First-principles data

Crystal  Symmetry  System  Method  Remark  Result  experimental value
PtKRbCl₆  F4̄3m, cubic  -  PET-OMat-S (machine-learned potential)  -  elastic Debye temperature 146.8 K  -
KSbSe2  P2/c  (001) surface, 6.3 Å film  PBE  -  ionization energy 4.89 eV  -
ordered Sn₀.₂₅Si₀.₂₅Ge₀.₅  P3m1, trigonal  Sc at the Sn position, 1 out of 9  LDA  doubtful  substitution energy 0.84 eV  -
LiBGeO₄  I4̄, tetragonal  (100) slab, 9.0 Å thick film  r2SCAN  -  surface energy 1.70 J/m2  -
TiZrHfN₃  P3m1, trigonal  +3% biaxial strain in the (0001) plane  PBEsol  -  density of states within about 0.4 eV of the Fermi level 0.365 states/eV per atom  -
niccolite (NiAs)  -  (112̄0) slab, 7.2 Å thick film  LDA  -  density of states within about 0.4 eV of the Fermi level 0.598 states/eV per atom  -
C54-TiSi₂  -  (100) slab, 4.7 Å thick film  LDA  -  surface energy 2.32 J/m2  -
LaMn2Ge2  I4/mmm  (101) surface, 11.4 Å film  LDA  -  theoretical band gap 0.00 eV  -
D022 Al₃Hf  -  Pb at the Al position (site 1 of 2), 1 out of 27  r2SCAN  -  density of states within about 0.4 eV of the Fermi level 0.284 states/eV per atom  -
NbTi₂N₃  Immm, orthorhombic  (010) slab, 4.3 Å thick film  LDA  -  density of states within about 0.2 eV of the Fermi level 0.592 states/eV per atom  -
LiAgTi₂  P4mm, tetragonal  -  r2SCAN+D3(BJ)-ATM+SOC  -  density of states within about 0.4 eV of the Fermi level 0.509 states/eV per atom  -
rock-salt AgCl  -  -  PBEsol  doubtful: it includes the strain energy of another functional's geometry  energy of formation -0.39 eV/atom  formation enthalpy = -127.07 kJ/mol (cerargyrite, 298 K)